Computed values

| formula | symmetry | case | theory | average DOS within approximately ±0.4 eV of the Fermi level [states/eV per atom] | near-E$_{F}$ spin polarization [%] | maximum site-projected spin moment [Bohr magnetons] |
|---|---|---|---|---|---|---|
| AuNiPt$_{8}$Ru$_{2}$ | Pmm2 | 1 + 1 superlattice | DFT (r2SCAN) | 1.051 | -1.66 | 1.600 |